Formula & Symmetry & System & Functional & Remark & Result \\
\hline
LaNi2In & P63/mmc & Y substituting for La, 1 in 8 & r²SCAN+SOC & doubtful: it includes the strain energy of another functional's geometry & energy of substitution 0.00 eV \\
USiS & P4/nmm & - & LDA & - & calculated energy band gap 0.00 eV \\
CuGa4AlTe8 & P-42m & - & r2SCAN & - & length of lattice vector a 5.956 Å; unit-cell edge length c 12.04 Å \\
triclinic ordered Cu2ZnSiTe3.5Se0.5 & P1, #1 & - & HSE06 & - & volume 26.2 Å^3/atom \\